[r2SCAN meta-GGA] Bi11SbF36 (310) (C2): specific surface energy = 0.47 J m⁻²